DFT results

BaZnF4 (barium zinc fluoride) (P21/c) by r²SCAN → ΔHf -3.4 eV/atom
BiGaO2 (R-3m) by r²SCAN → ΔHf -1.4 eV/atom
Ni3Si2 (P21/m) by r²SCAN → ΔHf -0.5 eV/atom [measured: Ni3Si2 (orthorhombic, Cmc21): formation enthalpy = -224 kJ/mol (298 K)]
Co2Be9Si (P-4m2) by r²SCAN → ΔHf -0.2 eV/atom
Sn7Ir3O20 (Cmmm) by r²SCAN → ΔHf -1.5 eV/atom
Al5Rh(BO3)6 (P-3) by r²SCAN → ΔHf -2.8 eV/atom
AlHf6N4 (R-3m) by PBEsol → ΔHf -1.4 eV/atom
Ti3Sb4O12 (I-43d) by r²SCAN → ΔHf -2.3 eV/atom
CoTiTe (F-43m) by LDA → ΔHf -0.5 eV/atom
BiSb (bismuth antimonide) (I4mm) by r2SCAN+rVV10 → ΔHf 0.0 eV/atom
Rh3Te4 (P63/mmc) by vdW-DF-cx → ΔHf -0.3 eV/atom
Na3Ge (P42/mnm) by r²SCAN → ΔHf -0.1 eV/atom
LiZrAlC2 (P2/m) by r²SCAN → ΔHf -0.4 eV/atom
SiS2 (silicon(IV) sulfide) (I41/acd) by r2SCAN+rVV10 → ΔHf -0.8 eV/atom [measured: SiS2 (Ibam): formation enthalpy = -250.6 kJ/mol (298 K)]
MnGaAl2Sb3Se (R3m) by HSE06 → ΔHf -0.4 eV/atom
Ba4Cu7Sn19 (I-43m) by r2SCAN+rVV10 → ΔHf -0.2 eV/atom
Rb2Si4O9 (P-1) by r2SCAN0 → ΔHf -2.9 eV/atom [measured: Rb2Si4O9 (phase not stated): formation enthalpy = -980.8 kcal/mol (single crystal, 298 K)]
BiAsO3 (R3c) by PBE0 → ΔHf -1.1 eV/atom
Ni3SeS2 (Imm2) by r²SCAN → ΔHf -0.4 eV/atom
Bi2ZnO4 (P42/mbc) by r2SCANh → ΔHf -1.3 eV/atom
SrY2Te3 (P63/mmc) by r²SCAN → ΔHf -1.7 eV/atom
AlHfNbO6 (P21/c) by r²SCAN → ΔHf -3.3 eV/atom
Ca3SiO (Pnma) by r²SCAN → ΔHf -1.6 eV/atom
LiGe3As3 (R3m) by r2SCAN+rVV10 → ΔHf -0.1 eV/atom